compound, case, theory, remark, result
NbOI2 monolayer (NbOI2 structure type), "ε = +4% along the M–O chain direction, halogen-bridged axis held fixed, relaxed from a polar initial structure", r2SCAN meta-GGA, not checked against measurements, "lattice vector length along the metal-oxygen chain axis 4.072 Å; unit-cell length along the halogen-bridged direction 7.550 Å; vertical centre-to-centre distance between the highest and lowest atoms 4.56 Å; metal dimerisation, long minus short metal-metal distance across the halogen bridges 1.266 Å; 2D polarisation P_∥ parallel to the layer 219 pC/m; metal-ion effective charge averaged over its polar off-centering 8.0 e"
"2D NbOCl2 (monolayer, NbOI2 prototype)", "ε = -2% along the M–O chain direction, halogen-bridged axis held fixed, relaxed from a polar initial structure", DFT (PBEsol), not checked against measurements; it has no polar well, "lattice vector length along the metal-oxygen chain axis 3.791 Å; unit-cell length along the halogen-bridged direction 6.650 Å; vertical centre-to-centre distance between the highest and lowest atoms 3.87 Å; metal dimerisation, long minus short metal-metal distance across the halogen bridges 0.804 Å; 2D stress along the M–O chain axis (+ = tension) -2.60 N/m; 2D stress along the halogen-bridging direction, tension positive -0.07 N/m"